We ran LAK on rhombohedral Cs₃Ga₃Sb₂AsH₃ (space group #146) and found that its E_mix (ref. CsGaSbH and CsGaAsH, both P3m1) is 2.139 meV/atom.